clean Al(111) + 10.9 Br/nm², recoil ejection of AlBr2 from the surface, kick along the outward normal to the group AlBr2 as a whole, which has 2 Al-Br bonds to the surface and whose Al lies 2.06 Å below the highest atom, 0.83 nm² cell at 0 K | r2SCAN molecular dynamics (remark: this method missed its lab check on differences between elements' cohesive energies; may be off, as the trajectory didn't conserve energy well; may be lower, as a weaker kick's trajectory was cut short; the threshold for a recoil of one of its atoms alone could be quite different) | recoil energy threshold for removal of Al as AlBr3 1.80 eV
MoS2 monolayer with 2.9 added Cl atoms/nm², recoil ejection of Cl from the surface, kick along the outward normal to the Cl atom, which has 1 Cl-Mo bond to the surface and is outermost, 1.40 nm² cell at 0 K | r2SCAN molecular dynamics (remark: not checked against measurements) | threshold recoil energy 3.32 eV | recoil threshold energy normalised by the frozen-atom removal energy 1.04
pristine monoclinic HfO2(-111), recoil ejection of O from the surface, kick along the outward normal to the O atom, which has 4 O-Hf bonds to the surface and lies 1.94 Å below the highest atom, 1.31 nm² cell at 0 K | r2SCAN molecular dynamics (remark: not checked against measurements) | threshold recoil energy 13.2 eV | recoil threshold energy normalised by the frozen-atom removal energy 1.38
(-111) surface of monoclinic ZrO2, originally clean, then F-substituted (O replaced by 2 F, 0.8 per nm²), recoil ejection of ZrF from the surface, kick along the outward normal to the group ZrF as a whole with ligands that it shared with its neighbours, which has 5 Zr-O, 1 Zr-F and 1 F-Zr bonds to the surface and whose Zr lies 1.15 Å below the highest atom, 1.33 nm² cell at 0 K | r2SCAN molecular dynamics (remark: not checked against measurements; may be off, as the trajectory didn't conserve energy well; a weaker kick sends it skimming sideways, and might free it in the end; the threshold for a recoil of one of its atoms alone could be quite different) | recoil energy threshold for removal of Zr as ZrF2O 20.4 eV
Ge(100)-(2×1) where each dimer bears one SH on one atom and one H on the other, the SH all on the same side of the row, recoil ejection of H from the surface, kick along the outward normal to the H atom, which has 1 H-Ge bond to the surface and lies 0.89 Å below the highest atom, 1.28 nm² cell at 0 K | r2SCAN molecular dynamics (remark: this method missed its lab check on differences between elements' cohesive energies) | threshold recoil energy 3.23 eV | recoil threshold energy normalised by the frozen-atom removal energy 1.02
initially bare MgO(100), with O replaced by 2 F at 8.5 per nm², recoil ejection of MgF from the surface, kick along the outward normal to the group MgF as a whole with ligands that it shared with its neighbours, which has 3 Mg-F, 1 Mg-O and 1 F-Mg bonds to the surface and whose Mg is outermost, 1.41 nm² cell at 0 K | r2SCAN molecular dynamics (remark: not checked against measurements; a weaker kick sends it skimming sideways, and might free it in the end; the threshold for a recoil of one of its atoms alone could be quite different) | recoil energy threshold for removal of Mg as MgF2 9.38 eV